SnGe4Se4Te in R3m, (11-20) surface, 4.0 Å film by hybrid DFT (HSE06) => mean distance to the nearest neighbour 2.600 Å, distance between the film's outermost nuclei 2.155 Å, shortest distance between two atoms 2.519 Å
USi (uranium monosilicide) in #62, (010) face, t$_{film}$ = 3.5 Å by DFT (PBEsol) => mean distance to the nearest neighbour 2.596 Å, distance between the film's outermost nuclei 2.362 Å, shortest distance between two atoms 2.362 Å
La$_3$CoGa$_3$Ge$_2$ in #189, (10$\bar{1}$0) face, t$_{film}$ = 6.2 Å by DFT (r2SCAN) => mean distance to the nearest neighbour 2.665 Å, distance between the film's outermost nuclei 4.953 Å, shortest distance between two atoms 2.516 Å
MgPd$_6$Ga$_8$, (10$\bar{1}$1) surface slab, thickness: approx. 12 Å, indexing: ordered cell, substitution: In for outermost Ga by DFT (PBEsol) => mean distance to the nearest neighbour 2.505 Å, height between the outermost atoms 10.97 Å, distance from a replaced site to the nearest atom of the rest of the film 2.634 Å